formula, case, functional, remark, result
pristine (100) facet of TiN, "one impact of a neutral 25 eV Ar atom, normal incidence, impact line 1.08 Å from a top N atom and 1.12 Å from a Ti atom 0.2 Å below the top, slab at 0 K, at peak force on the projectile", r2SCAN molecular dynamics, "one trajectory, not a mean", total force on the impinging particle 31.5 eV/Å; distance between the projectile and the nearest Ti atom 1.68 Å; projectile depth below the topmost host atom (negative if above) -0.97 Å; kinetic energy carried by the projectile 6.91 eV
clean Si(100)-p(2×2) (buckled dimers) + 13.5 F/nm², "one impact of a neutral 25 eV Xe atom, perpendicular incidence, aimed 0.1 Å off the highest Si atom, path 1.30 Å from F (0.8 Å above the top) and 1.50 Å from F (0.6 Å above the top), substrate at 0 K, at maximum force on the projectile", r2SCAN molecular dynamics, "one trajectory, not a mean", total force on the impinging particle 21.9 eV/Å; distance between the projectile and the nearest Si atom 1.96 Å; kinetic energy carried by the projectile 10.09 eV
bare amorphous Al2O3, "one impact of a neutral 25 eV Ar atom, incident along the normal, aimed at a point 0.1 Å from the highest atom, which is O, on a line that passes 0.10 Å from O at the top and 1.49 Å from Al 0.5 Å below the top, slab at 0 K, at the moment of the greatest force on the projectile", r2SCAN molecular dynamics, "one trajectory, not a mean; a learned potential made the glass", total force on the impinging particle 23.3 eV/Å; distance between the projectile and the nearest O atom 1.62 Å; projectile depth below the topmost host atom (negative if above) -1.27 Å
fluorinated m-HfO2(-111) slab with F coverage of 18.3 nm⁻², "one impact of a neutral 35 eV Ar atom, normal incidence (polar angle 0°), impact parameter 0.1 Å to the highest atom (F), 0.08 Å to F 1.8 Å above the top and 0.69 Å to Hf at the top, slab temperature 0 K, at the force maximum on the projectile", r2SCAN molecular dynamics, "one trajectory, not a mean", total force on the impinging particle 41.7 eV/Å; distance between the projectile and the nearest F atom 1.43 Å; projectile depth below the topmost host atom (negative if above) -2.83 Å
freestanding monolayer h-BN, "one impact of a neutral 50 eV Ar atom, incident at 75° from the normal, on a line that passes 1.94 Å from N at the top and 1.56 Å from B at the top, slab at 0 K, at the moment of the greatest force on the projectile", r2SCAN molecular dynamics, "one trajectory, not a mean", total force on the impinging particle 7.9 eV/Å; distance between the projectile and the nearest B atom 2.18 Å; projectile depth below the topmost host atom (negative if above) -1.91 Å; kinetic energy carried by the projectile 45.53 eV